First-principles data

amorphous InGaZnO_x (In/Ga/Zn molar ratio 4/2/3), O atom (neighbours In at 2.07 Å (which has 6 O), In at 2.08 Å (5 O), In at 2.19 Å (3 O); 3.32 Å from the defect) at an O vacancy holding one H (charge -1; as H on metal; the missing O was bonded to 3 In; nearest metals In at 1.4 Å, In at 2.1 Å, In at 2.3 Å, Zn at 2.9 Å and Zn at 3.3 Å) by HSE06 on r2SCAN geometries (remark: such values missed their lab check; a learned potential made the glass; it may ionize in a larger cell; metals trap two of the electrons, and in HSE06 such forms are almost never as stable as charge +1; the sign means little, as η is near 1) -> oxygen-17 quadrupolar coupling C_Q 4.66 MHz, η (EFG) 0.98
a-InGaZnO4 (cooling rate 270 K/ps), O atom (bonded to 2 In and 2 Ga at 1.99 to 2.16 Å), defect-free, quenched sample 3 by HSE06 on r2SCAN geometries (remark: such values missed their lab check; a learned potential made the glass) -> oxygen-17 quadrupolar coupling C_Q 3.33 MHz
Ga2O3 with an amorphous structure, O atom (bonded to 3 Ga; 2.56 Å from the defect) at an O vacancy (charge 0; the missing O was bonded to 3 Ga; nearest metals Ga at 1.5 Å, Ga at 1.7 Å, Ga at 2.0 Å, Ga at 2.8 Å and Ga at 3.1 Å) by LAK on r2SCAN geometries (remark: such values missed their lab check; a learned potential made the glass) -> oxygen-17 quadrupolar coupling C_Q 6.46 MHz
amorphous InGaZnO_x (In/Ga/Zn molar ratio 2/3/1), O atom (bonded to 1 In and 2 Ga; 2.86 Å from the defect) at an O vacancy holding two H (charge +2; as one H on metal and a hydroxyl; the missing O was bonded to 2 In, 1 Ga and 1 Zn; nearest metals Ga at 1.8 Å, In at 2.2 Å, Zn at 2.5 Å, In at 2.5 Å and In at 3.6 Å) by r2SCAN (remark: such values missed their lab check; a learned potential made the glass) -> oxygen-17 quadrupolar coupling C_Q 4.48 MHz, η (EFG) 0.54
amorphous In-Ga-Zn oxide (In:Ga:Zn = 4:1:1), O atom (bonded to 3 In and 1 Zn; 3.63 Å from the defect) at interstitial H (charge -1; as a hydroxyl; nearest metals In at 2.3 Å, Zn at 2.4 Å, In at 2.5 Å, Zn at 2.5 Å and In at 2.7 Å) by r2SCAN (remark: such values missed their lab check; a learned potential made the glass; it may ionize in a larger cell; metals trap two of the electrons, and in HSE06 such forms are almost never as stable as charge +1) -> oxygen-17 quadrupolar coupling C_Q 3.15 MHz, η (EFG) 0.16
amorphous InGaZnO_x (In/Ga/Zn molar ratio 2/1/1), O atom (bonded to 3 In at 2.02 to 2.16 Å), defect-free, quenched sample 4 by HSE06 on r2SCAN geometries (remark: such values missed their lab check; a learned potential made the glass) -> oxygen-17 quadrupolar coupling C_Q 4.85 MHz
amorphous InGaZnO_x (In/Ga/Zn molar ratio 1/3/2), O atom (bonded to 1 In, 1 Ga and 1 Zn; 3.29 Å from the defect) at an O vacancy holding one H (charge -1; as H on metal; the missing O was bonded to 2 In and 1 Ga; nearest metals In at 1.4 Å, In at 1.8 Å, Ga at 2.3 Å, Zn at 3.4 Å and Zn at 3.4 Å) by HSE06 on r2SCAN geometries (remark: such values missed their lab check; a learned potential made the glass; metals trap two of the electrons, and in HSE06 such forms are almost never as stable as charge +1) -> oxygen-17 quadrupolar coupling C_Q 4.65 MHz
a-InZnO (In:Zn = 1:2), O atom (bonded to 1 In and 3 Zn at 1.91 to 2.12 Å), defect-free, quenched sample 1 by r2SCAN with semicore states (remark: such values missed their lab check; a learned potential made the glass) -> oxygen-17 quadrupolar coupling C_Q 2.82 MHz